Within the bands' velocities (r2SCAN, with PBEsol's spin-orbit correction), ScTiNi₂Sn₂ in R3m is found to have an unscreened plasma frequency (r2SCAN, spin-orbit corrected where applicable) of 2.55 eV.
Within the bands' velocities (r2SCAN, with PBEsol's spin-orbit correction), IrB₃ in P6₃/mmc is found to have an unscreened plasma frequency (r2SCAN, spin-orbit corrected where applicable) of 6.63 eV.
Ta₄NiGa in P4/mcc was studied in the bands' velocities (r2SCAN, with PBEsol's spin-orbit correction), where its unscreened plasma frequency (r2SCAN, spin-orbit corrected where applicable) equals 2.25 eV.
Within the bands' velocities (r2SCAN, with PBEsol's spin-orbit correction), Y₂W₂C₃ in C2/m is found to have an unscreened plasma frequency (r2SCAN, spin-orbit corrected where applicable) of 2.80 eV.
Within the bands' velocities (r2SCAN, with PBEsol's spin-orbit correction), ZrPt₈ in I4/mmm is found to have an unscreened plasma frequency (r2SCAN, spin-orbit corrected where applicable) of 4.65 eV.
Within the bands' velocities (r2SCAN, with PBEsol's spin-orbit correction), YPtGa₃ in I4mm is found to have an unscreened plasma frequency (r2SCAN, spin-orbit corrected where applicable) of 5.08 eV.
Zr₄Os in I4/m was studied in the bands' velocities (r2SCAN, with PBEsol's spin-orbit correction), where its unscreened plasma frequency (r2SCAN, spin-orbit corrected where applicable) equals 4.03 eV.
Ti₂Ir₆B in Fm3̄m was studied in the bands' velocities (r2SCAN, with PBEsol's spin-orbit correction), where its unscreened plasma frequency (r2SCAN, spin-orbit corrected where applicable) equals 4.19 eV.
Within the bands' velocities (r2SCAN, with PBEsol's spin-orbit correction), BiSc₃Te₂ in P6₃/mmc (spin-orbit: if heavy) is found to have an unscreened plasma frequency (r2SCAN, spin-orbit corrected where applicable) of 2.73 eV.
W₃Ge₄ in I4/mmm was studied in the bands' velocities (r2SCAN, with PBEsol's spin-orbit correction), where its unscreened plasma frequency (r2SCAN, spin-orbit corrected where applicable) equals 1.90 eV.
Within the bands' velocities (r2SCAN, with PBEsol's spin-orbit correction), ScZrNi₂Sn₂ in R3m is found to have an unscreened plasma frequency (r2SCAN, spin-orbit corrected where applicable) of 2.54 eV.
niobium tin carbide MAX phase was studied in the bands' velocities (r2SCAN, with PBEsol's spin-orbit correction), where its unscreened plasma frequency (r2SCAN, spin-orbit corrected where applicable) equals 5.44 eV.